{"compound": "NaCrSSe", "space_group": "R3m", "method": "PET-OMat-S (machine-learned potential)", "shear modulus (VRH average) [GPa]": 31.12, "Young's modulus (Voigt–Reuss–Hill average) [GPa]": 78.01, "elastic stiffness c11 [GPa]": 113.7, "elastic stiffness c12 [GPa]": 30.05, "elastic stiffness c13 [GPa]": 28.87, "elastic stiffness c33 [GPa]": 78.43}
{"compound": "orthorhombic Co1 Ni3 Si8", "space_group": "Pmmm", "method": "PET-OMat-S (machine-learned potential)", "mean atomic volume [Å³/atom]": 13.1}